DFT results

α-cristobalite SiO2(101) with a single-silanol density of 4.9 nm⁻², reaction O-SiH2Me* + H2O → O-SiHMe(OH)* + H2 (co-reactant's ligand exchange; following O-H* + SiH3Me → O-SiH2Me* + H2; the grafted Si is bonded to one O of the surface), 1.63 nm² surface cell / r2SCAN+rVV10 / Si–O interatomic distance for the new bond in the product structure 1.65 angstrom / H–O interatomic distance for the new bond in the product structure 0.98 angstrom
hexagonal gallium mononitride, oxygen atom occupying a nitrogen lattice site neighboring a hydrogen interstitial defect, spin-polarized, total moment 0 μB at charge state +2 and 1 μB at charge state +1, not the lowest-energy structure but a metastable one at charge state +2 / hybrid DFT (HSE06) (remark: one charge is never the lowest (negative U); the pair isn't bound at some charges; from an extrapolated curve; such values missed their lab check) / reorganization energy in charge state +1, from the optimized geometry of charge state +2 0.85 eV / Huang–Rhys factor on the q = +1 potential energy surface, starting from the q = +2 structure 30
O-transfer step from adsorbed CHC(O)O to the Ir(100) surface, CHC(O)O* → CHCO* + O* / harmonic transition-state theory on r2SCAN+rVV10//rev-vdW-DF2 (remark: the same calculation in rev-vdW-DF2 missed its lab check on barriers; no saddle was found on the path) / base-10 logarithm of the forward reaction rate constant in s⁻¹ at 200 °C 8.0 / base-10 logarithm of the forward reaction rate constant in s⁻¹ at 300 °C 9.2 / base-10 logarithm of the forward reaction rate constant in s⁻¹ at 400 °C 10.1 / log10(k_rev/s⁻¹) at 300 °C, per site at unit coverages 9.3
rutile germanium(IV) oxide [P42/mnm], nitrogen atom occupying an oxygen lattice site, total magnetic moment 1 μB for q = 0 and 0 μB for q = -1 / r2SCAN + one-dimensional multiphonon theory with HSE06 coupling (remark: other routes probably dominate; depends on where the coupling is taken; such values missed their lab check badly, and real capture can be far faster) / electron-capture cross section of the 0 charge state at 300 K, direct multiphonon process 1.1e-17 cm²